First-principles data

- α-cristobalite SiO2(101) surface with 4.9 single silanols/nm², etch step (*O)3SiCl + HF(g) + H2O(g) → (*O)3SiF + HCl(g) + H2O(g) (HF replacing Cl, with H2O as the proton's relay), lateral cell size: 1.63 nm²: r²SCAN+rVV10 bond length d_Si–F in the product for the bond formed in the reaction 1.57 Å
- silicon (100)-(2×1) whose dimers each hold one OH and one hydrogen, with all OH on the same side of the row, etch step (*Si)2(*SiH)Si(OH) + HF(g) + HF(g) → (*Si)(*SiH)SiF(OH) + *SiH + HF(g) (HF breaking the Si-Si back bond, with a second HF as the proton's relay), in-plane supercell area: 1.18 nm2: r²SCAN+rVV10 bond distance of the new Si–F bond in the final state 1.62 Å, bond distance of the new Si–H bond in the final state 1.48 Å
- a-Si3N4 surface at coverages of 4.3 nm⁻² for NH2 and 4.3 nm⁻² for NH, etch step (*N)3SiF + HF(g) + NH3(g) → (*N)2SiF2 + *NH + NH3(g) (HF breaking the Si-N back bond, with NH3 as the proton's relay), at the Si atom initially bonded to one F (1.61 Å) and three N (1.74, 1.74, 1.75 Å), 1.74 Å bond cleaved, 1.16 nm² surface cell: r²SCAN+rVV10 (remark: its edge-sharing tetrahedra may be unusually reactive; one patch of a glass that a learned potential made; one site of one small amorphous model; the surface is metastable, as it has a lower form) bond length d_Si–F in the product for the bond formed in the reaction 1.59 Å, bond length d_N–H in the product for the bond formed in the reaction 1.02 Å